## zincblende zinc sulfide
PET-OMat-S+D3(BJ) (machine-learned potential) results
energy relative to the P63mc (form 1) structure: -0.96 meV/atom